Calculated properties

1. non-crystalline SiOₓ of composition x = 1.75 (Si40O70 cell), reaction Si-O + HF → Si-F + H-O of one molecule with one Si-O bond, at one 1.65 Å bond picked for a low transition state, with the attacked Si bonded to 3 O and 1 Si, and the leaving O to 2 Si at an angle of 135° to the bond, in the product: r2SCAN+rVV10 (remark: the glass is a bond-switching model) QTAIM charge of the attacked Si center 2.31 e, AIM charge on the departing oxygen atom -1.48 e, partial charge (Bader) on the molecule's F -0.86 e, Bader charge on the transferred H atom 0.68 e
2. amorphous SiO2 network, reaction Si-O + NH3 → Si-NH2 + H-O of one molecule with one Si-O bond, at one 1.61 Å bond picked as typical, with the attacked Si bonded to 4 O, and the leaving O to 2 Si at an angle of 158° to the bond, at the transition state: r2SCAN+rVV10 (remark: a learned potential made the glass) QTAIM charge of the attacked Si center 3.21 e, AIM charge on the departing oxygen atom -1.51 e, partial charge (Bader) on the molecule's N -1.52 e, Bader charge on the transferred H atom 0.57 e
3. amorphous Si2N2O network, reaction Si-O + H2 → Si-H + H-O of one molecule with one Si-O bond, at one 1.6 Å bond picked as typical, with the attacked Si bonded to 3 O and 1 N, and the leaving O to 2 Si at an angle of 145° to the bond, in the product: r2SCAN+rVV10 (remark: a learned potential made the glass; the attacked bond doesn't fully break) QTAIM charge of the attacked Si center 3.10 e, AIM charge on the departing oxygen atom -1.53 e, AIM charge on the attacking hydrogen atom from the reactant molecule -0.66 e, Bader charge on the transferred H atom 0.66 e
4. amorphous Y2Si2O7 network, reaction Si-O + H2O → Si-OH + H-O of one molecule with one Si-O bond, at one 1.66 Å bond picked as typical, with the attacked Si bonded to 4 O, and the leaving O to 1 Si and 2 Y at angles of 99° and 126° to the bond, with the molecule beside it, before it reacts: r2SCAN+rVV10 (remark: a learned potential made the glass; other bonds change too) QTAIM charge of the attacked Si center 3.21 e, AIM charge on the departing oxygen atom -1.54 e, partial charge (Bader) on the molecule's O -1.37 e, Bader charge on the transferred H atom 0.63 e
5. methyl-terminated OSG (SiCOH) with Me/Si = 1.0 (Si22C22O33H66 cell), reaction Si-O + HBr → Si-Br + H-O of one molecule with one Si-O bond, at one 1.64 Å bond picked for a low transition state, with the attacked Si bonded to O at 1.61, O at 1.64, O at 1.64 and C at 1.84 Å, and the leaving O to 2 Si at an angle of 127° to the bond, at the transition state: r2SCAN+rVV10 (remark: the glass is a bond-switching model) QTAIM charge of the attacked Si center 2.97 e, AIM charge on the departing oxygen atom -1.49 e, partial charge (Bader) on the molecule's Br -0.68 e, Bader charge on the transferred H atom 0.65 e
6. amorphous SiCN:H dielectric whose H atomic fraction is 21% (represented by Si46N32C26H28), reaction Si-N + H2O → Si-OH + H-N of one molecule with one Si-N bond, at one 1.79 Å bond picked as typical, with the attacked Si bonded to 3 N and 1 C, and the leaving N to 3 Si at angles of 116° and 120° to the bond, at the transition state: r2SCAN+rVV10 (remark: the glass is a bond-switching model; the attacked bond doesn't fully break; a higher saddle may lie on the way) QTAIM charge of the attacked Si center 2.99 e, AIM charge on the departing nitrogen atom -2.16 e, partial charge (Bader) on the molecule's O -1.41 e, Bader charge on the transferred H atom 0.56 e
7. amorphous Hf2Si2O5N2 network, reaction Si-O + H2O → Si-OH + H-O of one molecule with one Si-O bond, at one 1.7 Å bond picked as typical, with the attacked Si bonded to 3 O and 1 N, and the leaving O to 2 Si and 1 Hf at angles of 121° and 127° to the bond, at the transition state: r2SCAN+rVV10 (remark: a learned potential made the glass; other bonds change too) QTAIM charge of the attacked Si center 3.09 e, AIM charge on the departing oxygen atom -1.49 e, partial charge (Bader) on the molecule's O -1.34 e, Bader charge on the transferred H atom 0.67 e
8. Si32C16O48H32 supercell representing OSG (SiCOH) with one CH2 bridge per three oxygen bridges, reaction Si-C + HF → Si-F + H-C of one molecule with one Si-C bond, at one 1.86 Å bond picked for a low transition state, with the attacked Si bonded to 2 O and 2 C, and the leaving C to 2 H and 2 Si at angles of 105°, 106° and 126° to the bond, at the transition state: r2SCAN+rVV10 (remark: the glass is a bond-switching model) QTAIM charge of the attacked Si center 3.05 e, AIM charge on the departing carbon atom -1.35 e, partial charge (Bader) on the molecule's F -0.82 e, Bader charge on the transferred H atom 0.37 e
9. amorphous SiOCN with 11% H (modelled as Si40O40N18C10H14), reaction Si-O + NH3 → Si-NH2 + H-O of one molecule with one Si-O bond, at one 1.65 Å bond picked for a low transition state and for a low product, with the attacked Si bonded to 2 O and 2 N, and the leaving O to 2 Si at an angle of 134° to the bond, in the product: r2SCAN+rVV10 (remark: the glass is a bond-switching model) QTAIM charge of the attacked Si center 3.16 e, AIM charge on the departing oxygen atom -1.47 e, partial charge (Bader) on the molecule's N -1.67 e, Bader charge on the transferred H atom 0.66 e
10. amorphous SiCN:H dielectric whose H atomic fraction is 39% (represented by Si36N22C28H54), reaction Si-N + H2S → Si-SH + H-N of one molecule with one Si-N bond, at one 1.73 Å bond picked as typical, with the attacked Si bonded to 2 N and 2 C, and the leaving N to 1 H and 2 Si at angles of 121° and 123° to the bond, before the molecule comes: r2SCAN+rVV10 (remark: the glass is a bond-switching model) QTAIM charge of the attacked Si center 2.97 e, AIM charge on the departing nitrogen atom -1.98 e
11. hydrogenated amorphous silicon, with 10% H (modelled as H12Si108), reaction Si-Si + H2O → Si-OH + H-Si of one molecule with one Si-Si bond, at one 2.45 Å bond picked for a low transition state, with the attacked Si bonded to 1 H and 3 Si, and the leaving Si to 4 Si at angles of 109°, 119° and 122° to the bond, in the product: r2SCAN+rVV10 (remark: a learned potential made the glass) QTAIM charge of the attacked Si center 1.49 e, AIM charge on the departing silicon atom 0.61 e, partial charge (Bader) on the molecule's O -1.45 e, Bader charge on the transferred H atom -0.64 e
12. amorphous SiBCN with 8% H (modelled as Si28B24N54C8H10), reaction Si-N + H2 → Si-H + H-N of one molecule with one Si-N bond, at one 1.9 Å bond picked for a low product, with the attacked Si bonded to 3 N and 1 C, and the leaving N to 1 B and 2 Si at angles of 103° and 154° to the bond, with the molecule beside it, before it reacts: r2SCAN+rVV10 (remark: the glass is a bond-switching model; other bonds change too) QTAIM charge of the attacked Si center 2.80 e, AIM charge on the departing nitrogen atom -2.25 e, AIM charge on the attacking hydrogen atom from the reactant molecule -0.07 e, Bader charge on the transferred H atom 0.01 e
13. a-SiO2 (1 OH per 6 Si, Si36O75H6 supercell), reaction Si-O + H2O → Si-OH + H-O of one molecule with one Si-O bond, at one 1.62 Å bond picked for a low product, with the attacked Si bonded to 4 O, and the leaving O to 2 Si at an angle of 152° to the bond, with the molecule beside it, before it reacts: r2SCAN+rVV10 (remark: the glass is a bond-switching model) QTAIM charge of the attacked Si center 3.27 e, AIM charge on the departing oxygen atom -1.64 e, partial charge (Bader) on the molecule's O -1.26 e, Bader charge on the transferred H atom 0.64 e
14. amorphous porous organosilicate (SiCOH) with a 2:3 molar ratio of methyl groups to silicon (Si27C18O45H54 structural model), reaction Si-O + NH3 → Si-NH2 + H-O of one molecule with one Si-O bond, at one 1.64 Å bond picked for a low transition state, with the attacked Si bonded to 3 O and 1 C, and the leaving O to 2 Si at an angle of 131° to the bond, before the molecule comes: r2SCAN+rVV10 (remark: the glass is a bond-switching model) QTAIM charge of the attacked Si center 3.15 e, AIM charge on the departing oxygen atom -1.64 e
15. amorphous Si40C44H60 (SiC:H, [H] = 42 at.%), reaction Si-C + H2O → Si-OH + H-C of one molecule with one Si-C bond, at one 1.92 Å bond picked for a low transition state, with the attacked Si bonded to 1 H and 3 C, and the leaving C to 4 Si at angles of 82°, 110° and 130° to the bond, before the molecule comes: r2SCAN+rVV10 (remark: the glass is a bond-switching model) QTAIM charge of the attacked Si center 2.71 e, AIM charge on the departing carbon atom -2.68 e
16. 7 at.% F-doped silica glass (SiOF) modeled as Si36F8O68, reaction Si-F + HBr → Si-Br + HF of one molecule with one Si-F bond, at one 1.59 Å bond picked for a low transition state, with the attacked Si bonded to 1 F and 3 O, and the leaving F to 1 Si, at the transition state: r2SCAN+rVV10 (remark: the glass is a bond-switching model) QTAIM charge of the attacked Si center 3.16 e, AIM charge on the departing fluorine atom -0.80 e, partial charge (Bader) on the molecule's Br -0.55 e, Bader charge on the transferred H atom 0.63 e